Calculated properties

Compound	Space group	Case	Functional	Remark	Result
a Si dangling bond (backed by three O) near the interface of SiO2 on Si(001) (model 3)	-	3.6 Å into the amorphous SiO2 from interface 2	hybrid DFT (HSE06)	one site in one model; this method missed its lab check	mass-weighted displacement ΔQ between the charge states (+1/0) 3.3 amu^½ Å
H interstitial near the amorphous Al2O3/amorphous In3GaZn2O8 interface	-	distance to interface 2 = 0.5 Å, in a-Al2O3, CN(O) = 1 at q = +1, CN(In) = 1 and CN(Zn) = 1 at q = -1	hybrid DFT (HSE06)	one site in one model; one charge is only metastable; its depth differs with its charge; this method missed its lab check; includes rebonding	mass-weighted displacement ΔQ between the charge states (+1/-1) 10.6 amu^½ Å
beta-silicon nitride	-	hydrogen–phosphorus defect pair (H(i)–P(Si)), spin-polarized, total moment 0 μB at charge state 0 and 1 μB at charge state -1	HISS	it has rearranged away from the named sites; one charge is never the lowest (negative U)	mass-weighted displacement ΔQ between the charge states (0/-1) 3.19 amu^½ Å; largest displacement of an atom between the charge states (0/-1) 0.46 Å
m-hafnium oxide	-	vacancy–fluorine defect pair (V(O)–F(O)), first O site 4-coordinate by Hf, mean 2.20 Å, second O site 3-coordinate by Hf, mean 2.08 Å, spin-only moments 1 μB (charge 0) and 0 μB (charge -1)	HISS	-	mass-weighted displacement ΔQ between the charge states (0/-1) 2.21 amu^½ Å; largest displacement of an atom between the charge states (0/-1) 0.09 Å
Ge (germanium)	-	substitutional cobalt, spin-polarized, total moment 0 μB at charge state +1 and 1 μB at charge state 0	DD-r²SCAN	may be a broken-symmetry spin state; one charge would lose its carrier to a band; this level is far from its measurements	mass-weighted displacement ΔQ between the charge states (+1/0) 0.71 amu^½ Å; largest displacement of an atom between the charge states (+1/0) 0.02 Å
alpha-alumina	-	iridium interstitial defect, spin-polarized, total moment 0 μB at charge state +1 and 1 μB at charge state 0	DFT (r2SCAN)	one charge is never the lowest (negative U)	mass-weighted displacement ΔQ between the charge states (+1/0) 4.72 amu^½ Å; largest displacement of an atom between the charge states (+1/0) 0.29 Å
O vacancy close to the interface between SiO2 and 4H-SiC(11-20)	-	interface 2, depth 3.0 Å into a-SiO2, 2 silicon neighbors	hybrid DFT (HSE06)	one site in one model; a metastable level; this method missed its lab check; includes rebonding	mass-weighted displacement ΔQ between the charge states (+2/+1) 8.5 amu^½ Å
interstitial H near the interface of Al2SiO5 on GaN(0001)	-	5.1 Å into the GaN from interface 2, the N face, (000-1), of GaN against Al2SiO5, bonded to 1 Ga + 1 N at charge +1, bonded to 3 Ga at charge -1	hybrid DFT (HSE06)	one site in one model; this method missed its lab check; includes rebonding	mass-weighted displacement ΔQ between the charge states (+1/-1) 7.8 amu^½ Å
4H-SiC	P63mc	interstitial Si, net spin 1 μB at charge +3 and 0 μB at charge +2	hybrid DFT (HSE06)	one charge is never the lowest (negative U)	mass-weighted displacement ΔQ between the charge states (+3/+2) 0.67 amu^½ Å; largest displacement of an atom between the charge states (+3/+2) 0.05 Å
CuAu-I ordered In0.5Ga0.5As	P-4m2	iridium-for-gallium substitution, spin-polarized, total moment 0 μB at charge state +2 and 1 μB at charge state +1	DFT (r2SCAN)	one charge would lose its carrier to a band	mass-weighted displacement ΔQ between the charge states (+2/+1) 2.63 amu^½ Å; largest displacement of an atom between the charge states (+2/+1) 0.10 Å
Si (silicon)	-	vacancy–germanium defect pair (V(Si)–Ge(Si)), spin-polarized, total moment 0 μB at charge state +2 and 1 μB at charge state +1	hybrid DFT (HSE06)	-	mass-weighted displacement ΔQ between the charge states (+2/+1) 3.77 amu^½ Å; largest displacement of an atom between the charge states (+2/+1) 0.33 Å
monoclinic gallium oxide	-	vacancy–vacancy defect pair (V(O)–V(O)), 3-fold Ga-coordinated O site (mean distance 1.91 Å) and 4-fold Ga-coordinated O site (mean distance 2.01 Å), total magnetic moment 1 μB for q = +3 and 0 μB for q = +2, metastable configuration for q = +2	HISS	one charge is never the lowest (negative U); the pair isn't bound at some charges	mass-weighted displacement ΔQ between the charge states (+3/+2) 5.16 amu^½ Å; largest displacement of an atom between the charge states (+3/+2) 0.52 Å
m-zirconia	-	rhenium-for-zirconium substitution, spin-polarized, total moment 1 μB at charge state +2 and 2 μB at charge state +1	HISS	-	mass-weighted displacement ΔQ between the charge states (+2/+1) 1.90 amu^½ Å; largest displacement of an atom between the charge states (+2/+1) 0.11 Å
wurtzite GaN	P63mc	Pd on Ga's site, net spin 2 μB at charge +1 and 3 μB at charge 0	HISS	-	mass-weighted displacement ΔQ between the charge states (+1/0) 1.30 amu^½ Å; largest displacement of an atom between the charge states (+1/0) 0.16 Å
InGaZnO4 (IGZO)	P2/m	vacancy–lithium defect pair (V(In)–Li(Zn)), with an ordered cation distribution, In sublattice site surrounded by 6 O at 2.19 Å on average, net spin moment 3 μB when the charge is +1 and 2 μB when it is 0	hybrid DFT (HSE06)	the same atoms are lower as another defect	mass-weighted displacement ΔQ between the charge states (+1/0) 3.04 amu^½ Å; largest displacement of an atom between the charge states (+1/0) 0.19 Å
bixbyite In2O3	Ia-3	Ni on In's site, on the In site with 6 O neighbours at a mean 2.18 Å, net spin 0 μB at charge +1 and 1 μB at charge 0	DD-r²SCAN	-	mass-weighted displacement ΔQ between the charge states (+1/0) 2.33 amu^½ Å; largest displacement of an atom between the charge states (+1/0) 0.27 Å